BN (space group No. 216), interstitial Ag atom by HSE06 (remark: a lower state may be missing; this method missed its lab check) => max. stable charge state q 2 e